Task: estimate the r2SCAN result for Sc6Co5Pt (#65).
Answer: ⟨q_Bader⟩(Sc) 1.47 e, ⟨q_Bader⟩(Co) -1.34 e and ⟨q_Bader⟩(Pt) -2.14 e